Computed values

ωB97M-V with measured sublimation enthalpies and rev-vdW-DF2's formation energy of the solid gives the reaction Ti(CH3CH(CH3)O)4(g) + 2/3 Si3H8(g) → TiSi2(s) + 4 CH3C(CH3)O(g) + 14/3 H2(g) (remark: this method missed its lab check) a ΔH(298 K) of reaction of 3.81 eV.
ωB97M-V with measured sublimation enthalpies predicts that the reaction RhF6(g) + 3 chd(g) → Rh(s) + 3 C6H6(g) + 6 HF(g) (chd: 1,3-cyclohexadiene) (remark: this method missed its lab check) has a ΔH(298 K) of reaction of -11.25 eV.
ωB97M(2) with measured sublimation enthalpies predicts that the reaction RuCp2(g) + 15 H2(g) → Ru(s) + 10 CH4(g) (remark: the same calculation in ωB97M-V missed its lab check) has a ΔH(298 K) of reaction of -10.16 eV.
CCSD(T) with measured sublimation enthalpies predicts that the reaction Ir(CH2CHCHCH2)Cp(g) + 81/8 O2(g) → Ir(s) + 9 CO2(g) + 13/4 H2(g) + 9/4 H2O(g) has a ΔH(298 K) of reaction of -45.20 eV.
ωB97M-V with measured sublimation enthalpies and rev-vdW-DF2's formation energy of the solid predicts that the reaction Co(acac)2(g) + Si2H6(g) → CoSi2(s) + CH3CHCHC(CH3)O(g) + CH3CCH(g) + HCHO(g) + CO(g) + 2 H2(g) + H2O(g) (acac: acetylacetonate) (remark: this method missed its lab check) has a ΔH(298 K) of reaction of 1.61 eV.
ωB97M-V with measured sublimation enthalpies predicts that the reaction Mo(CH2CHCH2)Cp(CO)2(g) + 3 H2(g) → Mo(s) + 4 C2H4(g) + 2 CO(g) (remark: this method missed its lab check) has a ΔH(298 K) of reaction of 0.84 eV.
ωB97M-V with measured sublimation enthalpies and rev-vdW-DF2's formation energy of the solid predicts that the reaction Al(CH3)3(g) + RuO4(g) → RuAl(s) + 3/2 C2H6(g) + 2 O2(g) (remark: this method missed its lab check) has a ΔH(298 K) of reaction of -1.70 eV.
ωB97M(2) with measured sublimation enthalpies and rev-vdW-DF2's formation energy of the solid gives the reaction Ti(CH3)2Cp2(g) + 3 [Al(CH3)2Cl]2(g) + 13/2 H2(g) → Al3Ti(s) + 3 Al(CH3)Cl2(g) + 2 CpH(g) + 11 CH4(g) (remark: the same calculation in ωB97M-V missed its lab check) a ΔH(298 K) of reaction of -1.69 eV.
ωB97M(2) with measured sublimation enthalpies and rev-vdW-DF2's formation energy of the solid gives the reaction Nb(CH3)3Cl2(g) + 7 SiH4(g) → NbSi2(s) + 3 SiH3CH3(g) + 2 SiH3Cl(g) + 13/2 H2(g) (remark: the same calculation in ωB97M-V missed its lab check) a ΔH(298 K) of reaction of -4.69 eV.
ωB97M-V with measured sublimation enthalpies and rev-vdW-DF2's formation energy of the solid predicts that the reaction 3 Ir(CH2CHCH2)(CO)3(g) + 10 SiH3Cl(g) → Ir3Si5(s) + 3 CH3CHCH2(g) + 5 SiCl2(g) + 9 CO(g) + 27/2 H2(g) (remark: this method missed its lab check) has a ΔH(298 K) of reaction of 2.85 eV.
CCSD(T) with measured sublimation enthalpies and rev-vdW-DF2's formation energy of the solid predicts that the reaction Ni(CH2CHCH2)Cp(g) + 2 SiH3CH3(g) → NiSi2(s) + 5 C2H2(g) + 6 H2(g) has a ΔH(298 K) of reaction of 9.40 eV.
ωB97M(2) with measured sublimation enthalpies and rev-vdW-DF2's formation energy of the solid predicts that the reaction Mo((CH3)3CN)2(N(CH3)2)2(g) + 2 SiH2I2(g) → MoSi2(s) + (CH3)3CNH2(g) + CH3C(CH2)CH3(g) + 2 CH3NCH2(g) + 1/2 H2(g) + 1/2 N2(g) + 4 HI(g) (remark: the same calculation in ωB97M-V missed its lab check) has a ΔH(298 K) of reaction of 2.25 eV.
CCSD(T) with measured sublimation enthalpies and rev-vdW-DF2's formation energy of the solid predicts that the reaction Ru(acac)2(CO)2(g) + 1/3 Si3H8(g) → RuSi(s) + 2 CH3CHO(g) + 2 C2H4(g) + 4 CO(g) + 1/3 H2(g) (acac: acetylacetonate) has a ΔH(298 K) of reaction of 2.68 eV.
CCSD(T) with measured sublimation enthalpies and rev-vdW-DF2's formation energy of the solid predicts that the reaction Ta((CH3)3CN)(N(CH3)2)3(g) + 2 SiH3CH3(g) → TaSi2(s) + CH3C(CH2)CH3(g) + 1/3 CH3CHCH2(g) + 3 CH3NCH2(g) + HCN(g) + 13/2 H2(g) has a ΔH(298 K) of reaction of 5.68 eV.
ωB97M-V with measured sublimation enthalpies and rev-vdW-DF2's formation energy of the solid gives the reaction Ir(C2H4)2Cp(g) + AlI3(g) + 1/2 H2(g) → IrAl(s) + CpH(g) + 2 C2H4(g) + 3/2 I2(g) (remark: this method missed its lab check) a ΔH(298 K) of reaction of 1.30 eV.
ωB97M-V with measured sublimation enthalpies and rev-vdW-DF2's formation energy of the solid gives the reaction 3 Ni(EtCp)2(g) + AlCl3(g) → Ni3Al(s) + 6 cyclo[C(CHCH3)CHCHCHCH](g) + 3/2 H2(g) + 3 HCl(g) (remark: this method missed its lab check) a ΔH(298 K) of reaction of 6.09 eV.